First-principles data

When PdAl2 (Fm-3m, No. 225) ((110) biaxial strain, ε_∥ = -1.5%, ε_⊥ = 0) is calculated with r²SCAN-L, the calculated electronic band gap is 0.00 eV.

When RuSn2 (P4/mmm, No. 123) is calculated with PBEsol, the calculated electronic band gap is 0.00 eV.

When UAsSe (I4/mmm, No. 139) is calculated with LDA, the calculated electronic band gap is 0.00 eV. Experiment gives UAsSe (PbFCl type, P4/nmm) a band gap of 0 eV (metallic, no gap).

When Nb6Fe7 (R-3m, No. 166) (2 GPa) is calculated with HSE06, the calculated electronic band gap is 0.00 eV.

We ran DSH on SrSO (Imm2, No. 44) and found that its calculated electronic band gap is 4.07 eV.

We ran r2SCAN on Pd3P2O8 (P-1) and found that its calculated electronic band gap is 1.02 eV.

We ran HSE06 on YCoZn4 (F-43m) (at 5 GPa) and found that its calculated electronic band gap is 0.00 eV.

We ran PBEsol on ordered Ge0.5Si0.5O2 (Fdd2, No. 43) (uniaxially strained by +3% along [001], zero transverse strain) and found that its calculated electronic band gap is 4.13 eV.

When FePtCuNi2 (Pm, No. 6) (Pm ordering, 47% unlike pairs) is calculated with PBEsol, the calculated electronic band gap is 0.00 eV.

We ran PBEsol on CrRh3 (Pm-3m, No. 221) (+1% (001) biaxial strain) and found that its calculated electronic band gap is 0.00 eV.

When BaRhO6I (P312, No. 149) (10 GPa) is calculated with HSE06 (remark: doubtful: two programs disagree under PBEsol), the calculated electronic band gap is 3.97 eV.

We ran HSE06 on LiCu2TaSeS3 (Cm, No. 8) and found that its calculated electronic band gap is 2.80 eV.